Simulation summary

Q: What does PET-OMat-S+D3(BJ) (machine-learned potential) give for the (112̄0) CuPt-ordered GaP₀.₅As₀.₅ surface (6.0 Å film)?
A: The surface energy per unit area is 0.92 J m-2.

Q: What does DFT (PBEsol) give for the (100) tetragonal ZrO₂ surface (9.0 Å film)?
A: The surface energy per unit area is 1.52 J m-2.
Measurements on ZrO2 (tetragonal, P42/nmc) find a mean surface energy of 0.9 J/m² (powder, nanostructure, surface enthalpy, nanocrystalline, area from XRD crystallite size, oxide melt solution calorimetry).

Task: estimate the SCAN result for the (010) TiSi surface [Cmmm, no. 65] (10.3 Å film) (remark: doubtful: it includes the strain energy of another functional's geometry).
Answer: surface energy per unit area 1.21 J m-2

Task: estimate the r2SCAN meta-GGA result for the (110) ordered Na₀.₅Li₀.₅Cl surface [P4/mmm, no. 123] (10.7 Å film) (remark: doubtful: it includes the strain energy of another functional's geometry).
Answer: surface energy per unit area 0.17 J m-2

Task: estimate the DFT (PBEsol) result for the (010) PdCdO₃ surface [Cc, no. 9] (21.3 Å film).
Answer: surface energy per unit area 0.52 J m-2

Task: estimate the DFT (PBEsol) result for the (11-20) surface of GaAl2P3 [P3m1] (5.8 Å film).
Answer: surface energy per unit area 1.01 J m-2

Q: What does DFT (PBEsol) give for the (110) surface of Na3Bi [Fm-3m] (8.1 Å film)?
A: The surface energy per unit area is 0.41 J m-2.

Q: What does DFT (PBE) give for the (100) Ca₃GaAl₂Sb surface [Imm2, no. 44] (6.5 Å film)?
A: The surface energy per unit area is 0.70 J m-2.

Q: What does DFT (PBE) give for the (112̄0) ordered Ga₀.₅Al₀.₅N surface [P3m1, no. 156] (6.3 Å film) (remark: doubtful: it includes the strain energy of another functional's geometry)?
A: The surface energy per unit area is 2.00 J m-2.

Task: estimate the SevenNet-l3i5 (machine-learned potential) result for the (10-10) surface of Lu4IrCuZn2 [R-3m] (5.5 Å film).
Answer: surface energy per unit area 0.90 J m-2

Task: estimate the DFT (PBEsol) result for the (101̄0) ZrSiC₂ surface [P6₃mc, no. 186] (14.2 Å film).
Answer: surface energy per unit area 1.02 J m-2

Q: What does PET-OMat-S (machine-learned potential) give for the (101) YB₂C₂ surface [P4/mbm, no. 127] (5.8 Å film)?
A: The surface energy per unit area is 1.80 J m-2.

Task: estimate the SevenNet-0 (machine-learned potential) result for the (101̄0) CuAl₃ surface [P3̄m1, no. 164] (7.3 Å film).
Answer: surface energy per unit area 0.65 J m-2

Task: estimate the DFT-LDA result for the (112̄0) Cd₂PCl surface [P3m1, no. 156] (8.6 Å film) (remark: doubtful: it includes the strain energy of another functional's geometry).
Answer: surface energy per unit area 0.27 J m-2

Q: What does r2SCAN meta-GGA give for the (010) TaWMo₂ surface [Cmm2, no. 35] (6.8 Å film)?
A: The surface energy per unit area is 3.15 J m-2.

Q: What does DFT (PBE) give for the (110) surface of ZrTiGe2Si2 [F222] (6.6 Å film)?
A: The surface energy per unit area is 1.50 J m-2.

Q: What does PET-MAD-S 1.6 (machine-learned potential) give for the (101̄0) AgLiCl₂ surface [R3̄m, no. 166] (6.4 Å film)?
A: The surface energy per unit area is 0.36 J m-2.

Task: estimate the PET-OMat-S (machine-learned potential) result for the (010) Ni₂GaAs surface [Pmc2₁, no. 26] (17.0 Å film).
Answer: surface energy per unit area 1.27 J m-2

Task: estimate the PW91 result for the (112̄0) CSi₃ surface [P3m1, no. 156] (3.4 Å film) (remark: doubtful: it includes the strain energy of another functional's geometry).
Answer: surface energy per unit area 0.55 J m-2

Task: estimate the AM05 result for the (11-20) surface of Ga5As4Sb [R3m] (6.2 Å film) (remark: doubtful: it includes the strain energy of another functional's geometry).
Answer: surface energy per unit area 0.61 J m-2

Q: What does PET-OMAD-S (machine-learned potential) give for the (112̄0) TiSi₃C₄ surface [P3m1, no. 156] (4.7 Å film)?
A: The surface energy per unit area is 2.41 J m-2.

Task: estimate the r2SCAN meta-GGA result for the (010) surface of W3MoSi8 [Immm] (3.9 Å film) (remark: doubtful: it includes the strain energy of another functional's geometry).
Answer: surface energy per unit area 2.53 J m-2

Q: What does PET-MAD-S 1.6 (machine-learned potential) give for the (010) surface of W2MoN3 [Cm] (4.3 Å film)?
A: The surface energy per unit area is 2.32 J m-2.

Task: estimate the DFT (PBE) result for the (001) pyrite-type AuSb₂ surface (6.8 Å film) (remark: doubtful: the cells may differ in a second way, such as a distortion that only some of them made, so their differences needn't come from the stated change).
Answer: surface energy per unit area 0.40 J m-2